Computed values

Crystal & Space group & System & Method & Remark & Result \\
\hline
wurtzite gallium mononitride & - & complex of a fluorine-on-nitrogen substitution and a cadmium-on-gallium substitution, charge -1, atom: Cd with 3 N at 2.17 to 2.26 Å and 1 F at 2.24 Å, part of the defect & r2SCAN ΔSCF & such values missed their lab check, which had only other elements & Cd 3d XPS chemical shift vs. Cd on the Ga site (q = -1) 0.21 eV; Cd 3d initial-state CLS vs. Cd_Ga (q = -1) 0.34 eV; core-hole screening contribution to the Cd 3d binding-energy shift with respect to substitutional Cd_Ga with charge -1 -0.13 eV \\
monoclinic HfO2 & P21/c & Cd on Hf's site, charge 0, atom: Cd with 6 O at 2.14 to 2.42 Å, part of the defect & HSE06 ΔSCF on r2SCAN geometries & such values missed their lab check, which had only other elements & Cd 3d XPS chemical shift vs. Cd on the Hf site (q = -2) 0.70 eV \\
zinc blende cadmium(II) telluride & F-43m & complex of the hydrogen interstitial and a cadmium vacancy defect, charge +1, atom: Cd with 3 Te at 2.75 to 2.77 Å, 5.1 Å from the defect & HSE06 ΔSCF on r2SCAN geometries & such values missed their lab check, which had only other elements & Cd 3d core-level shift relative to the perfect crystal 0.70 eV \\